Simulation summary

With r2SCAN meta-GGA, we obtain for Sc6P5Se in C2/m a real part of the dielectric constant at a wavelength of 633 nm of 10 and an Im(ε) at 633 nm of 10.

With r2SCAN meta-GGA, we obtain for BaSrAuZn in Amm2 a real part of the dielectric constant at a wavelength of 633 nm of -7.2 and an Im(ε) at 633 nm of 8.2.

With r2SCAN meta-GGA, we obtain for Mg4RuIrSn2 in P-6m2 a real part of the dielectric constant at a wavelength of 633 nm of -1.7 and an Im(ε) at 633 nm of 13.

With r2SCAN meta-GGA, we obtain for Pd2PtSb4 in C2/m a real part of the dielectric constant at a wavelength of 633 nm of -7.5 and an Im(ε) at 633 nm of 25.